First-principles data

Calculations on an O atom (bonded to 3 In and 1 Ga; 3.29 Å from the defect) at interstitial H (charge +1; as a hydroxyl; nearest metals Ga at 2.6 Å, In at 2.6 Å, In at 2.8 Å, In at 3.0 Å and In at 3.3 Å) in amorphous multicomponent oxide with In, Ga and Zn cations in a mole ratio of 4:1:1 with LAK on r2SCAN geometries (remark: such values missed their lab check; a learned potential made the glass; the structure isn't a minimum in HSE06; includes a lasting rearrangement of the glass) yield a quadrupole coupling C_Q of ¹⁷O of -2.37 MHz.
With LAK on r2SCAN geometries, we obtain for an O atom (bonded to 1 Ga and 2 Zn; 3.11 Å from the defect) at interstitial H (charge -1; as a hydroxyl; nearest metals Ga at 2.3 Å, Zn at 2.6 Å, Zn at 2.7 Å, Ga at 2.7 Å and Ga at 3.4 Å) in amorphous Ga-Zn-O with Ga:Zn = 1:5 (remark: such values missed their lab check; a learned potential made the glass; metals trap two of the electrons, and in HSE06 such forms are almost never as stable as charge +1) a quadrupole coupling C_Q of ¹⁷O of 5.15 MHz.
With r²SCAN, we obtain for an O atom (bonded to 1 In, 1 Ga and 1 Zn; 2.77 Å from the defect) at an O vacancy (charge +2; the missing O was bonded to 1 In and 2 Ga; nearest metals Ga at 2.0 Å, In at 2.6 Å, Zn at 2.8 Å, Ga at 2.8 Å and Ga at 3.2 Å) in amorphous InGaZnO4 of low density (5.24 g/cm³) (remark: such values missed their lab check; a learned potential made the glass; includes a lasting rearrangement of the glass) a quadrupole coupling C_Q of ¹⁷O of 5.23 MHz and a field-gradient asymmetry η of 0.20.
With HSE06 on r2SCAN geometries, we obtain for an O atom (bonded to 2 Ga and 1 Zn; 3.31 Å from the defect) at interstitial H (charge -1; as H on metal; nearest metals Zn at 1.6 Å, Zn at 1.7 Å, Zn at 2.8 Å, Zn at 2.8 Å and Ga at 2.9 Å) in amorphous multicomponent oxide with In, Ga and Zn cations in a mole ratio of 1:3:6 (remark: such values missed their lab check; a learned potential made the glass; usually not the lowest form at this charge; includes a lasting rearrangement of the glass; the sign means little, as η is near 1) a quadrupole coupling C_Q of ¹⁷O of 4.65 MHz.
Calculations on an O atom (bonded to 4 Zn at 1.94 to 2.03 Å) in amorphous In-Zn-O with In:Zn = 1:5 (quenched sample no. 4, free of defects) with r2SCAN with semicore states (remark: such values missed their lab check; a learned potential made the glass) yield a quadrupole coupling C_Q of ¹⁷O of -2.06 MHz.
Calculations on an O atom (bonded to 2 Ga and 1 Zn; 3.56 Å from the defect) at an O vacancy (charge +2; the missing O was bonded to 4 Zn; nearest metals Zn at 2.3 Å, Zn at 2.5 Å, Zn at 2.7 Å, Zn at 2.7 Å and Ga at 3.3 Å) in amorphous Ga-Zn-O with Ga:Zn = 1:1 with HSE06 on r2SCAN geometries (remark: such values missed their lab check; a learned potential made the glass) yield a quadrupole coupling C_Q of ¹⁷O of 5.73 MHz.
With r2SCAN with semicore states, we obtain for an O atom (bonded to 3 Ga at 1.84 to 2.04 Å) (the higher in coupling of 2 such) in amorphous Ga2O3 (defect-free, quenched sample 7) (remark: such values missed their lab check; a learned potential made the glass) a quadrupole coupling C_Q of ¹⁷O of 6.86 MHz.
Calculations on an O atom (bonded to 1 In, 1 Ga and 2 Zn; 3.52 Å from the defect) at interstitial H (charge -1; as a hydroxyl; nearest metals In at 2.6 Å, In at 2.6 Å, Zn at 2.8 Å, In at 2.9 Å and Zn at 3.1 Å) in amorphous multicomponent oxide with In, Ga and Zn cations in a mole ratio of 2:1:2 with LAK on r2SCAN geometries (remark: such values missed their lab check; a learned potential made the glass; it may ionize in a larger cell; metals trap two of the electrons, and in HSE06 such forms are almost never as stable as charge +1) yield a quadrupole coupling C_Q of ¹⁷O of -3.29 MHz.
With r²SCAN, we obtain for an O atom (bonded to 4 In; 2.91 Å from the defect) at an O vacancy holding one H (charge +1; as H on metal; the missing O was bonded to 2 In and 2 Zn; nearest metals Zn at 1.9 Å, In at 2.1 Å, Zn at 2.6 Å, In at 3.0 Å and In at 3.6 Å) in amorphous In-Zn-O with In:Zn = 1:1 (remark: such values missed their lab check; a learned potential made the glass) a quadrupole coupling C_Q of ¹⁷O of -1.75 MHz and a field-gradient asymmetry η of 0.40.
With r²SCAN, we obtain for an O atom (bonded to 1 In, 2 Ga and 1 Zn; to 2 In, 1 Ga and 1 Zn without the defect; 2.36 Å from the defect) at an O vacancy with one H 3.9 Å away (charge -1; as H on metal; the missing O was bonded to 1 In and 2 Ga; the metals nearest to the vacant site are In at 1.4 Å, Ga at 1.7 Å, Zn at 2.2 Å, Ga at 2.8 Å and Zn at 3.6 Å) in amorphous multicomponent oxide with In, Ga and Zn cations in a mole ratio of 1:2:1 (remark: such values missed their lab check; a learned potential made the glass; metals trap two of the electrons, and in HSE06 such forms are almost never as stable as charge +1; the sign means little, as η is near 1) a quadrupole coupling C_Q of ¹⁷O of -4.28 MHz and a field-gradient asymmetry η of 0.98.
With LAK on r2SCAN geometries, we obtain for an O atom (bonded to 3 In and 1 Zn at 1.97 to 2.25 Å) in amorphous In-Zn-O with In:Zn = 2:1 (quenched sample no. 6, free of defects) (remark: such values missed their lab check; a learned potential made the glass) a quadrupole coupling C_Q of ¹⁷O of 2.07 MHz.
With r²SCAN, we obtain for an O atom (bonded to 2 Ga and 1 Zn; 3.71 Å from the defect) at interstitial H (charge -1; as H on metal; nearest metals Ga at 1.6 Å, Ga at 1.6 Å, Ga at 2.9 Å, Ga at 3.0 Å and Ga at 3.3 Å) in amorphous Ga-Zn-O with Ga:Zn = 5:1 (remark: such values missed their lab check; a learned potential made the glass; usually not the lowest form at this charge) a quadrupole coupling C_Q of ¹⁷O of 5.99 MHz and a field-gradient asymmetry η of 0.52.
Calculations on an O atom (bonded to 1 Ga and 2 Zn; 2.99 Å from the defect) at an O vacancy with one H 2.2 Å away (charge -1; as H on metal; the missing O was bonded to 2 Ga and 1 Zn; the metals nearest to the vacant site are Ga at 1.6 Å, Zn at 1.7 Å, Ga at 2.7 Å, Zn at 3.1 Å and Zn at 3.2 Å) in amorphous multicomponent oxide with In, Ga and Zn cations in a mole ratio of 1:1:2 with HSE06 on r2SCAN geometries (remark: such values missed their lab check; a learned potential made the glass; metals trap two of the electrons, and in HSE06 such forms are almost never as stable as charge +1; includes a lasting rearrangement of the glass) yield a quadrupole coupling C_Q of ¹⁷O of 5.07 MHz.
With r2SCAN with semicore states, we obtain for an O atom (bonded to 1 Ga and 3 Zn at 1.91 to 2.05 Å) in amorphous Ga-Zn-O with Ga:Zn = 1:2 (quenched sample no. 7, free of defects) (remark: such values missed their lab check; a learned potential made the glass) a quadrupole coupling C_Q of ¹⁷O of -1.21 MHz.
Calculations on an O atom (bonded to 1 In and 3 Zn; 3.16 Å from the defect) at an O vacancy holding two H (charge 0; as one H on metal and a hydroxyl; the missing O was bonded to 2 In and 1 Ga; nearest metals Ga at 1.9 Å, In at 2.3 Å, In at 2.5 Å, Zn at 3.2 Å and Zn at 3.8 Å) in amorphous multicomponent oxide with In, Ga and Zn cations in a mole ratio of 5:1:6 with r²SCAN (remark: such values missed their lab check; a learned potential made the glass; it may ionize in a larger cell) yield a quadrupole coupling C_Q of ¹⁷O of -2.93 MHz and a field-gradient asymmetry η of 0.29.
Calculations on an O atom (bonded to 2 In and 1 Ga; to 2 In, 1 Ga and 1 Zn without the defect; 2.96 Å from the defect) at an O vacancy (charge 0; the missing O was bonded to 3 In and 1 Ga; nearest metals In at 1.7 Å, In at 2.3 Å, Ga at 2.5 Å, Ga at 2.8 Å and In at 2.8 Å) in amorphous In-Ga-Zn oxide (In:Ga:Zn = 2:3:1) with LAK on r2SCAN geometries (remark: such values missed their lab check; a learned potential made the glass; the sign means little, as η is near 1) yield a quadrupole coupling C_Q of ¹⁷O of -3.41 MHz.
With r²SCAN, we obtain for an O atom (of a hydroxyl; neighbours In at 2.13 Å (which has 6 O), In at 2.29 Å (5 O), In at 2.36 Å (6 O); H at 0.968 Å; 0.97 Å from the defect) at interstitial H (charge +1; as a hydroxyl; nearest metals In at 2.5 Å, In at 2.6 Å, In at 2.7 Å, In at 2.8 Å and In at 3.2 Å) in amorphous In-Zn-O with In:Zn = 5:1 (remark: such values missed their lab check; a learned potential made the glass) a quadrupole coupling C_Q of ¹⁷O of -6.39 MHz and a field-gradient asymmetry η of 0.61.
With r²SCAN, we obtain for an O atom (bonded to 3 Ga; 3.81 Å from the defect) at interstitial H (charge -1; as a hydroxyl; nearest metals Ga at 2.6 Å, In at 2.7 Å, Ga at 2.8 Å, Ga at 2.9 Å and Ga at 3.2 Å) in amorphous In-Ga-O with In:Ga = 1:5 (remark: such values missed their lab check; a learned potential made the glass; metals trap two of the electrons, and in HSE06 such forms are almost never as stable as charge +1; includes a lasting rearrangement of the glass) a quadrupole coupling C_Q of ¹⁷O of 4.47 MHz and a field-gradient asymmetry η of 0.31.
With r²SCAN, we obtain for an O atom (bonded to 2 In and 2 Zn; 3.25 Å from the defect) at interstitial H (charge +1; as a hydroxyl; nearest metals Zn at 2.3 Å, In at 2.5 Å, In at 2.6 Å, In at 2.8 Å and In at 2.9 Å) in amorphous In-Zn oxide (In:Zn = 1:2) (remark: such values missed their lab check; a learned potential made the glass) a quadrupole coupling C_Q of ¹⁷O of 0.89 MHz and a field-gradient asymmetry η of 0.51.
With LAK on r2SCAN geometries, we obtain for an O atom (bonded to 1 In and 2 Ga at 1.82 to 2.25 Å) in amorphous In-Ga-Zn oxide (In:Ga:Zn = 3:1:1) (defect-free, quenched sample 7) (remark: such values missed their lab check; a learned potential made the glass) a quadrupole coupling C_Q of ¹⁷O of 3.63 MHz.
Calculations on an O atom (bonded to 3 In and 1 Ga; 3.17 Å from the defect) at interstitial H (charge -1; as H on metal; nearest metals In at 1.8 Å, In at 2.1 Å, Ga at 2.7 Å, In at 3.2 Å and Ga at 3.4 Å) in amorphous In-Ga-O with In:Ga = 1:1 with HSE06 on r2SCAN geometries (remark: such values missed their lab check; a learned potential made the glass; usually not the lowest form at this charge; includes a lasting rearrangement of the glass) yield a quadrupole coupling C_Q of ¹⁷O of 2.54 MHz.
With LAK on r2SCAN geometries, we obtain for an O atom (bonded to 4 Zn; 3.02 Å from the defect) at an O vacancy (charge 0; the missing O was bonded to 2 In and 1 Zn; nearest metals In at 2.0 Å, In at 2.1 Å, Zn at 2.6 Å, Zn at 2.8 Å and Zn at 3.4 Å) in amorphous In-Zn-O with In:Zn = 1:3 (remark: such values missed their lab check; a learned potential made the glass; it may ionize in a larger cell; the sign means little, as η is near 1) a quadrupole coupling C_Q of ¹⁷O of 1.59 MHz.
Calculations on an O atom (bonded to 2 In and 2 Zn; 3.74 Å from the defect) at interstitial H (charge -1; as a hydroxyl; nearest metals Zn at 2.4 Å, Ga at 2.5 Å, Ga at 2.5 Å, Ga at 2.6 Å and Zn at 3.3 Å) in amorphous In-Ga-Zn oxide (In:Ga:Zn = 2:1:3) with HSE06 on r2SCAN geometries (remark: such values missed their lab check; a learned potential made the glass; metals trap two of the electrons, and in HSE06 such forms are almost never as stable as charge +1; includes a lasting rearrangement of the glass) yield a quadrupole coupling C_Q of ¹⁷O of -3.63 MHz.
Calculations on an O atom (bonded to 3 In; 3.36 Å from the defect) at an O vacancy with one H 2.3 Å away (charge -1; as H on metal; the missing O was bonded to 4 In; the metals nearest to the vacant site are Ga at 1.6 Å, In at 2.2 Å, In at 2.3 Å, In at 2.6 Å and In at 3.7 Å) in amorphous In-Ga-O with In:Ga = 3:1 with LAK on r2SCAN geometries (remark: such values missed their lab check; a learned potential made the glass; it may ionize in a larger cell; metals trap two of the electrons, and in HSE06 such forms are almost never as stable as charge +1) yield a quadrupole coupling C_Q of ¹⁷O of 3.64 MHz.
Calculations on an O atom (bonded to 1 In and 2 Ga at 1.87 to 2.07 Å) in amorphous multicomponent oxide with In, Ga and Zn cations in a mole ratio of 3:2:1 (quenched sample no. 3, free of defects) with LAK on r2SCAN geometries (remark: such values missed their lab check; a learned potential made the glass; the sign means little, as η is near 1) yield a quadrupole coupling C_Q of ¹⁷O of -4.60 MHz.
With HSE06 on r2SCAN geometries, we obtain for an O atom (bonded to 2 In and 1 Ga; 3.97 Å from the defect) at an O vacancy holding one H (charge -1; as H on metal; the missing O was bonded to 2 In and 2 Ga; nearest metals In at 1.8 Å, Ga at 2.0 Å, In at 2.1 Å, Ga at 2.5 Å and Ga at 3.7 Å) in amorphous In-Ga-O with In:Ga = 1:2 (remark: such values missed their lab check; a learned potential made the glass; metals trap two of the electrons, and in HSE06 such forms are almost never as stable as charge +1) a quadrupole coupling C_Q of ¹⁷O of 4.56 MHz.
Calculations on an O atom (bonded to 2 Ga; 2.21 Å from the defect) at an O vacancy (charge +2; the missing O was bonded to 2 Ga and 1 Zn; nearest metals Zn at 2.2 Å, Ga at 2.7 Å, Ga at 3.3 Å, Ga at 3.5 Å and Zn at 3.5 Å) in amorphous Ga-Zn-O with Ga:Zn = 2:1 with r²SCAN (remark: such values missed their lab check; a learned potential made the glass) yield a quadrupole coupling C_Q of ¹⁷O of 4.75 MHz and a field-gradient asymmetry η of 0.52.
With HSE06 on r2SCAN geometries, we obtain for an O atom (bonded to 3 In; to 4 In without the defect; 3.11 Å from the defect) at interstitial H (charge +1; as a hydroxyl; nearest metals In at 2.7 Å, In at 2.7 Å, In at 2.9 Å, Zn at 3.1 Å and In at 3.1 Å) in amorphous multicomponent oxide with In, Ga and Zn cations in a mole ratio of 10:1:1 (remark: such values missed their lab check; a learned potential made the glass) a quadrupole coupling C_Q of ¹⁷O of 4.10 MHz.
Calculations on an O atom (bonded to 1 Ga and 3 Zn at 1.88 to 2.05 Å) in amorphous multicomponent oxide with In, Ga and Zn cations in a mole ratio of 1:1:4 (quenched sample no. 6, free of defects) with LAK on r2SCAN geometries (remark: such values missed their lab check; a learned potential made the glass) yield a quadrupole coupling C_Q of ¹⁷O of 2.64 MHz.
With LAK on r2SCAN geometries, we obtain for an O atom (bonded to 2 Ga and 2 Zn; to 1 Ga and 2 Zn without the defect; 2.85 Å from the defect) at an O vacancy holding one H (charge -1; as H on metal; the missing O was bonded to 2 Ga and 2 Zn; nearest metals Ga at 1.8 Å, Zn at 2.2 Å, Ga at 2.4 Å, Zn at 3.3 Å and Ga at 3.6 Å) in amorphous In-Ga-Zn oxide (In:Ga:Zn = 1:3:2) (remark: such values missed their lab check; a learned potential made the glass; metals trap two of the electrons, and in HSE06 such forms are almost never as stable as charge +1) a quadrupole coupling C_Q of ¹⁷O of 1.21 MHz.
Calculations on an O atom (bonded to 3 In and 1 Ga; 3.29 Å from the defect) at an O vacancy holding two H (charge 0; as two H on metals; the missing O was bonded to 2 In, 1 Ga and 1 Zn; nearest metals In at 2.0 Å, In at 2.2 Å, Ga at 2.3 Å, Zn at 2.8 Å and Ga at 3.3 Å) in amorphous multicomponent oxide with In, Ga and Zn cations in a mole ratio of 3:1:2 with HSE06 on r2SCAN geometries (remark: such values missed their lab check; a learned potential made the glass; includes a lasting rearrangement of the glass; the sign means little, as η is near 1) yield a quadrupole coupling C_Q of ¹⁷O of 3.73 MHz.
Calculations on an O atom (bonded to 3 In at 2.06 to 2.17 Å) in a-In2O3 (quenched sample no. 6, free of defects) with r2SCAN with semicore states (remark: such values missed their lab check; a learned potential made the glass) yield a quadrupole coupling C_Q of ¹⁷O of 4.69 MHz.